Simulation summary

IrBiSr2O6 [R-3, no. 148]
functional: HSE
calculated least direct gap: 1.34 eV

Na3Th2PuN6 [C2/m]
functional: HSE
calculated least direct gap: 1.82 eV